We ran optB86b-vdW on TiBr2 in P6_3/mmc and found that its net magnetic moment μ is 0.0 μ_B/atom.
We ran DFT (PBEsol) on TlAuYLi in F-43m and found that its net magnetic moment μ is 0.0 μ_B/atom.
When Be in Pm-3n is calculated with DFT (r2SCAN), the net magnetic moment μ is 0.0 μ_B/atom.
When AgMo6S8 in R-3 is calculated with r2SCAN+rVV10, the net magnetic moment μ is 0.0 μ_B/atom.
When AlBaSi3 in I4mm is calculated with DFT (r2SCAN), the net magnetic moment μ is 0.0 μ_B/atom.
When γ-NiZrH3 is calculated with DFT (r2SCAN), the net magnetic moment μ is 0.0 μ_B/atom.
When MoIn2S2 in P3m1 is calculated with DFT (PBEsol), the net magnetic moment μ is 0.0 μ_B/atom.
We ran DFT (r2SCAN) on W3O12B2 in P2 and found that its net magnetic moment μ is 0.0 μ_B/atom.
We ran DFT (r2SCAN) on KCO5N in Cm and found that its net magnetic moment μ is 0.0 μ_B/atom.
We ran DFT (r2SCAN) on Na3VSe4 in I-43m and found that its net magnetic moment μ is 0.0 μ_B/atom.
We ran DFT (r2SCAN) on AuCsS in Cmcm and found that its net magnetic moment μ is 0.0 μ_B/atom.
When KCuBeCl4 in I-4 is calculated with DFT (r2SCAN), the net magnetic moment μ is 0.0 μ_B/atom.
We ran r2SCAN+rVV10 on AlSCNCl2 in Pm and found that its net magnetic moment μ is 0.0 μ_B/atom.
We ran DFT (PBEsol) on PbNaF3 in P6_322 and found that its net magnetic moment μ is 0.0 μ_B/atom.
We ran DFT (r2SCAN) on GeSb2O5 in Cmc2_1 and found that its net magnetic moment μ is 0.0 μ_B/atom.
When CsLi2TlBr4 in P-4m2 is calculated with DFT (r2SCAN), the net magnetic moment μ is 0.0 μ_B/atom.